Simulation summary

Hf$_{4}$RuRh$_{3}$ intermetallic (I4/mmm, no. 139), (100) surface, 11.3 Å slab
functional: DFT (PBEsol)
electron work function: 4.25 eV

magnesium silicide Mg$_{3}$Si$_{2}$, film with its surfaces parallel to the (100) planes, approx. thickness 8 Å, Li instead of the outermost Mg
functional: r2SCAN meta-GGA
electron work function: 3.63 eV

perovskite CaNbO$_{3}$(001) surface, 10.9 Å slab
functional: DFT (PBEsol)
electron work function: 2.70 eV

Sc$_{4}$RuZnGa$_{2}$ intermetallic (R$\bar{3}$m, no. 166), (10$\bar{1}$0) surface, 5.3 Å slab
functional: HSE06 hybrid DFT
electron work function: 3.49 eV

tantalum germanide Ta$_{2}$Ge (I4/mcm, no. 140), (101) surface, 10.0 Å slab
functional: r2SCAN+D3(BJ)
electron work function: 4.01 eV

NbIr$_{3}$ intermetallic (P6$_{3}$/mmc, no. 194), (10$\bar{1}$0) surface, 9.6 Å slab
functional: DFT (PBEsol)
electron work function: 4.67 eV

Hf$_{2}$Pt$_{3}$ intermetallic (I4/mmm, no. 139), (001) surface, 21.8 Å slab
functional: DFT (PBEsol)
electron work function: 5.19 eV

BaYPt$_{2}$ intermetallic (P4/mmm, no. 123), (110) surface, 7.5 Å slab
functional: HSE12
electron work function: 2.53 eV

magnesium titanium carbide MgTi$_{2}$C (R$\bar{3}$m, no. 166), (11$\bar{2}$0) surface, 9.2 Å slab
functional: r2SCAN+D3(BJ)
electron work function: 3.32 eV

Au$_{4}$Ag$_{5}$In intermetallic, film with its surfaces parallel to the (100) planes, approximately 7 Å thick, indexed in the ordered unit cell, with Cu on the outermost Ag sites
functional: r2SCAN meta-GGA
electron work function: 4.51 eV

ScPt$_{4}$Al$_{3}$ intermetallic (R$\bar{3}$m, no. 166), (11$\bar{2}$0) surface, 6.4 Å slab
functional: HSE06 hybrid DFT
electron work function: 4.52 eV

Sc$_{2}$NiAl intermetallic, film with its surfaces parallel to the (110) planes, approx. thickness 9 Å, In instead of the outermost Al
functional: r2SCAN meta-GGA
electron work function: 3.87 eV

LaPdGe2, (001) film, about 9 Å thick, with Y for the outermost La
functional: DFT (PBEsol)
electron work function: 4.23 eV

calcium silver germanide Ca$_{3}$Ag$_{2}$Ge$_{4}$ (C2/m, no. 12), (010) surface, 8.7 Å slab
functional: BEEF-vdW
electron work function: 3.74 eV

iridium copper oxide Ir$_{2}$CuO$_{6}$ (P4$_{2}$/mnm, no. 136), (100) surface, 6.7 Å slab
functional: HSE06 hybrid DFT
electron work function: 6.97 eV

CsRu2As2 (I4/mmm), (101) surface, 7.7 Å film
functional: DFT (PBEsol)
electron work function: 3.86 eV